DFT results

B2GP-PLYP-D3(BJ)//ωB97X-D3(BJ) predicts that the POF⁻ + F dissociation channel of electron attachment to an isolated POF2 molecule (remark: not checked against measurements) has a thermochemical threshold energy at 0 K of 2.45 eV. ωB97M-V//ωB97X-D3(BJ) gives loss of a neutral In atom on electron ionization of gaseous In(OH2) to leave H2O⁺ and 2 free electrons (remark: not checked against measurements) a thermochemical threshold energy at 0 K of 12.59 eV. PBE0-D3(BJ)//ωB97X-D3(BJ) predicts that the gas-phase dissociative ionization e⁻ + Ti(NMe2)(OH)3 → Ti(OH)3 + NMe2⁺ + 2 e⁻ (remark: not checked against measurements; a ground state's spin is unsure; the ion is taken intact, though it has a lower isomer) has a thermochemical threshold energy at 0 K of 11.61 eV. ωB97M-V//ωB97X-D3(BJ) predicts that the gas-phase EI fragmentation SeHF + e⁻ → [SeF]⁺ + H + 2e⁻ (remark: not checked against measurements) has a thermochemical threshold energy at 0 K of 12.82 eV. B2GP-PLYP-D3(BJ)//ωB97X-D3(BJ) predicts that the gas-phase ion-pair formation e⁻ + CCl2BrI → CCl2Br⁺ + I⁻ + e⁻ (remark: not checked against measurements) has a thermochemical threshold energy at 0 K of 6.63 eV. ωB97M-V//ωB97X-D3(BJ) gives the gas-phase dissociative electron attachment e⁻ + Si(NEt2) → Si + NEt2⁻ (remark: not checked against measurements) a thermochemical threshold energy at 0 K of 3.22 eV. CCSD(T)//ωB97X-D3(BJ) predicts that the gas-phase dissociative ionization e⁻ + EtSH → CH3CHSH + H⁺ + 2 e⁻ (parent molecule: ethanethiol) (remark: not checked against measurements) has a thermochemical threshold energy at 0 K of 17.57 eV. r²SCAN-D4//ωB97X-D3(BJ) gives the production of CH3⁻ plus CH3CHNHCH(CH3)2 by dissociative attachment of a free electron to vapor-phase HNiPr2 (parent molecule: diisopropylamine) (remark: not checked against measurements) a thermochemical threshold energy at 0 K of 3.14 eV.